DFT results

the aqueous cleavage of the Zn-O bond of Zn(OH)(H2O)2-OZn(OH)(H2O)2 (a cluster model of an oxide of In, Ga, Zn or Sn, such as IGZO or ITO) by two HF, 3 further explicit waters, etchant at 1 mol/L, its parts already together, a path on which the metal first binds the new group | LC-ωPBE-D3(BJ)/SMD//B3LYP-D4 (remark: this method missed its lab check; includes the metal's uptake of water; the metal may hold too few waters; forms with a further bridge, which can be much lower, were left out) | Gibbs free energy of the product complex relative to the separated reactants at 25 °C: -55.8 kJ/mol
amorphous In-Ga-Zn-O (In:Ga:Zn = 4:1:1), O atom (neighbours In at 2.06 Å (which has 6 O), In at 2.08 Å (6 O), In at 2.11 Å (6 O)), defect-free quenched configuration #3, spectral broadening 1 eV, measured ZnO peak used as the energy calibration standard | r²SCAN with a full core hole (remark: such values missed their lab check; a learned potential made the glass) | oxygen K-edge photoabsorption onset (defined by σ reaching 0.25 Mb): 531.25 eV | centre of gravity of the oxygen K-edge X-ray absorption spectrum over 528–548 eV: 538.27 eV | energy position of peak 1 of 2 in the O K-edge X-ray absorption near-edge structure: 532.9 eV | O K-edge photoabsorption peak location (no. 2 of 2): 539.0 eV